r²SCAN molecular dynamics gives one impact of a neutral 50 eV Ar atom on bare Mo(110) (incident at 55° from the normal, on a line that passes 1.26 Å from Mo at the top and 1.00 Å from Mo at the top, slab at 0 K, at the moment of the greatest force on the projectile) (remark: one trajectory, not a mean) a force on the incident particle of 62.9 eV/Å, a distance between the projectile and the nearest Mo atom of 1.53 Å, a projectile depth below the topmost host atom (negative if above) of -1.16 Å and an E_kin of the projectile of 22.02 eV.
r²SCAN molecular dynamics gives one impact of a neutral 25 eV Ar atom on (0001) surface of β-Si3N4 bearing 6.0 NH2 and 6.0 NH per nm², with 6.0 NH2 per nm² replaced by F (normal incidence, impact parameter 0.14 Å to H (0.7 Å above the top) and 0.53 Å to N (0.2 Å below the top), slab at 0 K, at the instant of peak force on the projectile) (remark: one trajectory, not a mean) a force on the incident particle of 17.8 eV/Å, a distance between the projectile and the nearest H atom of 1.56 Å and a projectile depth below the topmost host atom (negative if above) of -1.04 Å.
r²SCAN molecular dynamics gives one impact of a neutral 25 eV Ar atom on Si(111):H (one H per top Si atom) after exchange of 5.2 H per nm² for F (incident along the surface normal, aim point 0.1 Å from the topmost Si, trajectory 0.10 Å from H (1.5 Å above the top) and 0.10 Å from a top Si, T = 0 K, at peak force on the projectile) (remark: one trajectory, not a mean) a force on the incident particle of 17.7 eV/Å, a distance between the projectile and the nearest H atom of 1.26 Å, a projectile depth below the topmost host atom (negative if above) of -2.21 Å and an E_kin of the projectile of 15.16 eV.
r²SCAN molecular dynamics gives one impact of a neutral 25 eV Ar atom on (101) face of low-cristobalite SiO2 carrying 4.9 F atoms per nm² (normal incidence, impact parameter 0.67 Å to F (0.9 Å above the top) and 1.21 Å to Si (0.6 Å below the top), slab at 0 K, at the instant of peak force on the projectile) (remark: one trajectory, not a mean) a force on the incident particle of 28.1 eV/Å, a distance between the projectile and the nearest F atom of 1.59 Å, a projectile depth below the topmost host atom (negative if above) of -2.08 Å and an E_kin of the projectile of 12.84 eV.